We ran PBE on an atomically thin sheet of Bi₄Sb₂Se₆Te₃ (remark: doubtful: the cell and its end members may not have kept one structure) and found that its mixing enthalpy ΔH_mix with respect to Bi₂Se₂Te and Sb₂Se₂Te in the same 2D structure is -1.805 meV/atom.